Simulation summary

We ran HSE06 on a 2D form of NbOBr2 and found that its IP is 6.36 eV.
We ran HISS on a 2D form of CoSeBr [#12] (4 layers) and found that its IP is 6.62 eV.